CN₃Ta₂V₂ (P3m1) by PET-OMat-S (machine-learned potential) => arithmetic mean of the Voigt and Reuss shear moduli 42.06 GPa, Hill-averaged Young's modulus 118.2 GPa, elastic stiffness c11 261.3 GPa, elastic stiffness c12 172.5 GPa, elastic stiffness c13 177.2 GPa, elastic stiffness c33 288.3 GPa
NiPt₃Ta (C2/c) by SevenNet-0 (machine-learned potential) => arithmetic mean of the Voigt and Reuss shear moduli 50.18 GPa, Hill-averaged Young's modulus 139.9 GPa, Hill-averaged Poisson ratio 0.394, polycrystalline longitudinal sound velocity 3.989 km/s, polycrystalline transverse sound velocity 1.668 km/s, Debye temperature derived from elastic moduli 226.8 K
As₂Hf₄PSb (P-6m2) by MACE-MPA-0 (machine-learned potential) => arithmetic mean of the Voigt and Reuss shear moduli 61.52 GPa, Hill-averaged Young's modulus 157.9 GPa, elastic stiffness c11 169.7 GPa, elastic stiffness c12 69.76 GPa, elastic stiffness c13 111.7 GPa, elastic stiffness c33 191.6 GPa
Bi₂Cs₂O₅ (P1) by PBEsol (remark: doubtful: a reported test of magnetic order or of stability may not show what is said of it) => arithmetic mean of the Voigt and Reuss shear moduli 9.67 GPa, Hill-averaged Young's modulus 25.70 GPa
Ba₂Ge₂MgZn (C2/m) by SevenNet-0 (machine-learned potential) => arithmetic mean of the Voigt and Reuss shear moduli 12.54 GPa, Hill-averaged Young's modulus 33.45 GPa, max. Γ phonon freq. (computed cell) 220.5 cm^-1, excess enthalpy over a mechanical mixture of P63/mmc BaZnGe and P63/mmc BaMgGe 3.627 meV/atom, Hill-averaged Poisson ratio 0.334, polycrystalline longitudinal sound velocity 3.272 km/s
Ag₄HfW₄Zr₃ (I4mm) by PET-OMat-S (machine-learned potential) => arithmetic mean of the Voigt and Reuss shear moduli 44.23 GPa, Hill-averaged Young's modulus 119.8 GPa, max. Γ phonon freq. (computed cell) 208.6 cm^-1, excess enthalpy over a mechanical mixture of P4/nmm HfWAg and P4/nmm ZrWAg 4.544 meV/atom, Hill-averaged Poisson ratio 0.354, polycrystalline longitudinal sound velocity 4.011 km/s
AlCu₂Ga₂NiSc₂Zr (Amm2) by PBEsol (remark: doubtful) => arithmetic mean of the Voigt and Reuss shear moduli 45.02 GPa, Hill-averaged Young's modulus 120.1 GPa, Hill-averaged Poisson ratio 0.334, polycrystalline longitudinal sound velocity 5.379 km/s, polycrystalline transverse sound velocity 2.683 km/s, Debye temperature derived from elastic moduli 357.7 K
Co₅CuTi₂ (I4/mmm) by MACE-MPA-0 (machine-learned potential) => arithmetic mean of the Voigt and Reuss shear moduli 89.27 GPa, Hill-averaged Young's modulus 233.2 GPa, max. Γ phonon freq. (computed cell) 303.6 cm^-1, Hill-averaged Poisson ratio 0.306, polycrystalline longitudinal sound velocity 6.327 km/s, polycrystalline transverse sound velocity 3.343 km/s